{"formula": "B2 TiOs", "sg": "Pm-3m, no. 221", "case": "Au_{Os}, 1 of 16 replaced", "xc": "DFT-PBEsol", "ΔE_sub [eV]": 1.5}
{"formula": "NaAg3Cl2Br2", "sg": "P4mm, no. 99", "case": "v_{Cl}^{×} (next to 2 Ag and 4 Na), pure-element reservoirs, 32-atom supercell", "xc": "DFT-PBE", "E_f [eV]": 3.3}
{"formula": "Si2N2O", "sg": "Cmc2_1, no. 36", "case": "Ga_{Si}, 1 of 12 replaced", "xc": "DFT-PBEsol", "remark": "doubtful", "M_tot per cell [Bohr magnetons]": 0.261, "max. atomic spin moment m_s [Bohr magnetons]": 0.030}
{"formula": "SnPtS2Se2", "case": "atomically thin sheet", "xc": "DFT (LDA)", "remark": "doubtful: the average over energy may be far from the value at the Fermi level itself, and can even change the other way", "average DOS within approximately ±0.4 eV of the Fermi level [states/eV per atom]": 0.014}
{"formula": "Al4Ga2As3I3", "sg": "Cm, no. 8", "xc": "PET-OMat-S (machine-learned potential)", "remark": "doubtful: it includes the strain energy of another functional's geometry", "ΔH_f [eV atom⁻¹]": -0.2}
{"formula": "Bi2S3", "sg": "R-3m, no. 166", "case": "atomically thin sheet, 2 monolayers", "xc": "PBE+D3(BJ)", "calculated lowest direct band-gap energy E_dir [eV]": 0.720, "measured": "Bi2S3 (Pnma): smallest direct gap = 1.7 eV (electrodeposited film)"}
{"formula": "CoNiSi4", "sg": "C2/m", "case": "(100) surface, 6.2 Å film", "xc": "DFT-PBEsol", "mean NN distance [Å]": 2.270, "slab thickness between the outermost nuclei [Å]": 4.416, "smallest interatomic separation [Å]": 2.247}
{"formula": "InGaAlPAs2", "sg": "Cc", "xc": "PBE+D3(BJ)", "calculated VBM–CBM gap [eV]": 1.0}
{"formula": "W2S3Te", "sg": "Pmc21", "case": "sheet, 2 layers", "xc": "LDA+SOC", "calculated VBM–CBM gap [eV]": 0.5}
{"formula": "(100)-oriented ThRhSi3 surface", "sg": "I4mm, no. 107", "case": "d_slab = 8.5 Å", "xc": "r2SCAN+SOC", "remark": "doubtful", "average DOS within approximately ±0.2 eV of the Fermi level [states/eV per atom]": 0.249}
{"formula": "ordered AlAs0.5P0.5", "sg": "P4/mmm, no. 123", "xc": "DFT-PBEsol", "K_0 [GPa]": 99}
{"formula": "ordered Sn0.25Si0.25Ge0.5", "sg": "I2_12_12_1, no. 24", "xc": "PBE+D3", "remark": "doubtful: it includes the strain energy of another functional's geometry", "ΔH_f [eV atom⁻¹]": 0.1}
{"formula": "hexagonal GaS", "case": "atomically thin sheet, 2 monolayers", "xc": "PET-OMat-S+D3(BJ) (machine-learned potential)", "cleavage energy [J/m²]": 0.3}
{"formula": "ordered Hf0.75Ti0.25N", "sg": "Pm-3m, no. 221", "case": "Ti_{Hf}^{×}, pure-element reservoirs, 32-atom supercell", "xc": "DFT-PBEsol", "remark": "doubtful: it includes the strain energy of another functional's geometry", "E_f [eV]": 0.1}
{"formula": "(001)-oriented delta-Ni2Si surface", "case": "d_slab = 3.5 Å", "xc": "DFT-PBEsol", "remark": "doubtful", "average DOS within approximately ±0.2 eV of the Fermi level [states/eV per atom]": 0.395}
{"formula": "NiAl2", "sg": "P-3m1, no. 164", "case": "H_{i}^{×}, in the nickel-rich limit, using a cell of 27 atoms", "xc": "DFT (LDA)", "remark": "doubtful: it includes the strain energy of another functional's geometry", "E_f [eV]": -0.2}